Calculated properties

Crystal; System; Theory; Average anion off-centring along the polar direction, relative to the fluorite sites [Å]
La/Cl co-substituted polar orthorhombic ZrO₂, La at 3.12% of the cation sublattice and Cl at 1.56% of the anion sublattice; unstressed, disorder represented by a single Zr₃₁LaO₆₃Cl quasirandom cell; r2SCAN+rVV10; 0.293
vacancy-compensated Zn-doped Pca2₁ Hf₀.₅Zr₀.₅O₂, Zn on 3.12% of cation sites and vacancies on 1.56% of O sites; (111) thin film under 0% biaxial strain, one quasirandom Zr₁₆Hf₁₅ZnO₆₃ supercell; r2SCAN+rVV10; 0.270